First-principles data

amorphous Al2O3 with 7.2 OH per nm², HfCl4 adsorbed on a full inhibitor layer of acetic acid (bound by AcOH + OH* → C2H3O2* + H2O; 5.4 per nm²), 1.11 nm² cell by rev-vdW-DF2//r2SCAN+rVV10 (remark: not checked against measurements; includes a rearrangement of the surface; one patch of a glass that a learned potential made; the reference layer relaxed to a lower form; the slab has a lower form) → adsorption energy for molecular (undissociated) adsorption, negative if favorable -1.50 eV
Si0.5Ge0.5(100)-2×1 surface with one hydrogen atom bonded to each end of every dimer, SiH2Cl2 adsorbed, 1.22 nm² cell by optB88-vdW//r2SCAN+rVV10 (remark: not checked against measurements; one random arrangement of the alloy) → adsorption energy for molecular (undissociated) adsorption, negative if favorable -0.39 eV
bare TiN(100), MoCl5 adsorbed on a full inhibitor layer of butanethiol (bound by BuSH → C4H9S* + ½ H2; 5.6 per nm²), 1.78 nm² cell by rev-vdW-DF2//r2SCAN+rVV10 (remark: not checked against measurements; the adsorbed precursor is ionized, so this holds only at about one per cell; the reference layer relaxed to a lower form) → adsorption energy for molecular (undissociated) adsorption, negative if favorable -0.77 eV
amorphous InGaZnO4 with 6.9×10¹⁴ OH/cm², MoO2Cl2 adsorbed on a full inhibitor layer of (dimethylamino)trimethylsilane (bound by SiMe3(NMe2) + H* → SiC3H9* + C2H7N; 3.4 per nm²), less one molecule per cell,, 1.16 nm² cell by r2SCAN+rVV10 (remark: not checked against measurements; one patch of a glass that a learned potential made; the slab has a lower form) → adsorption energy for molecular (undissociated) adsorption, negative if favorable -1.41 eV